Computed values

RPBE predicts that HfO2 (space group P-62m) (compare: structure) has an Eg (RPBE) of 2.24 eV. In experiments on HfO2 (phase not stated), the band gap is 6.0 eV (gate oxide). DFT-r2SCAN predicts that Cd₂La (space group P6/mmm) has a volume of 26.8 Å3/atom. RPBE predicts that FeNiSi (space group P63/mmc) (compare: mixture) has a volume V from the Hammer–Hansen–Nørskov functional (RPBE) of 11.55 Å3/atom, a formation energy computed using the RPBE functional of -0.361 eV/atom and a maximum local magnetic moment (RPBE) of 2.17 μ_B. DFT-r2SCAN predicts that BaBr₂·2H₂O (space group C2/c) has a volume of 16.0 Å3/atom. DFT-r2SCAN gives CeFe2B6 (space group Immm) a K0 of 222 GPa. DFT-HSE06 gives dicesium telluride (space group Pnma) a calculated VBM–CBM gap of 2.56 eV. Experiment gives Cs2Te (Pnma) a band gap of 3.2 eV (p-type). DFT-r2SCAN gives Fe₃NiSi₄ (space group R3) a total magnetic moment per atom of 0.27 μ_B/atom. DFT-r2SCAN predicts that BMo₃ (space group P422) has a shear modulus G of 128 GPa and a Young's modulus of 333 GPa. DFT-r2SCAN predicts that Lu10Mn12CuC18 (space group I-43m) has a volume of 12.1 Å3/atom. a fit to the RPA's screening (on r²SCAN's bands) predicts that AlBe₂CuSe₄ (space group Pc) has an inverse screening radius of 1.25 Å⁻¹. DFT-r2SCAN gives caesium dicyanamide (space group P6̄2m) a ρ_calc of 3.35 g/cm3 and a cohesive energy of 5.28 eV/atom. DFT-HSE06 predicts that Ni₃O₆Rb (space group Cmcm) has a calculated min. direct gap of 2.30 eV. DFT-HSE06 predicts that CsF₂Li (space group Ima2) has a calculated VBM–CBM gap of 8.38 eV. r²SCAN+U+rVV10 gives KMnCl3 (space group Pnma) a shear modulus G of 16 GPa and a Young's modulus of 42 GPa. PBEsol+DMFT at 600 K with a fixed double counting, paramagnetic predicts that Be₃Mn (space group P4/mmm) has a DMFT bandgap Eg in the PM phase of 0.0 eV, a mass renormalisation factor within DMFT of 2.5, a Sommerfeld parameter γ per f.u. in dynamical mean-field theory (DMFT) of 28.6 mJ/(mol K²), an equal-time local moment from DMFT of 1.91 μ_B and a long-time μ_loc (DMFT) of 0.9 μ_B. an independent-particle absorption spectrum (r²SCAN+U, shifted to HSE06's gap) gives lanthanum chromate(V) (space group P6₂22) (gap: HSE06, wavelength: 589, thickness: 500) a calculated absorption onset relative to the band gap of 0.33 eV, a polarization anisotropy of the absorption onset of 0.05 eV, an optical absorption coefficient α at 589 nm of 0.00 per μm, a photovoltaic efficiency limit for an absorber thickness of 500 nm of 9.0 %, a refractive index at 589 nm of 2.04 and a birefringence Δn at 589 nm of 0.197.